Computed values

K2InI5 (C2) / mBEEF / hole conductivity effective mass (directional harmonic mean) 1.988 m_0
Ca2CdI2Br4 (C2/m) / HSE06+D3(BJ) / hole conductivity effective mass (directional harmonic mean) 0.887 m_0 / GH 9.61 GPa / polycrystalline Young's modulus (Hill) 24.56 GPa / highest Γ-point phonon frequency of the simulation cell 238.8 cm^-1 / energy of mixing ΔE_mix (reference states: Ca₂CdI₆ and Ca₂CdBr₆, both in space group C2/m) 6.945 meV/atom / Poisson's ratio from the Hill-averaged bulk and shear moduli 0.277
In2GaAl3Sb6 (C222) / PBEsol / hole conductivity effective mass (directional harmonic mean) 0.091 m_0 / GH 26.12 GPa / polycrystalline Young's modulus (Hill) 66.64 GPa / Poisson's ratio from the Hill-averaged bulk and shear moduli 0.276 / empirically estimated Vickers hardness 3.944 GPa
ordered Ga₀.₆Al₀.₄As₀.₈Sb₀.₂ (R3m, no. 160) / r2SCAN / hole conductivity effective mass (directional harmonic mean) 0.174 m_0